Compound, Symmetry, System, Theory, Result
SrCdAsI, R-3m, "sheet, 2 layers", HSE12, computed smallest direct gap 1.684 eV; hole effective mass mh* harmonically averaged over directions 0.248 m_0
ZrAuGa₂, "P4/mmm, tetragonal", -, r2SCAN-L, DOS near EF (about ±0.4 eV) 0.386 states/eV per atom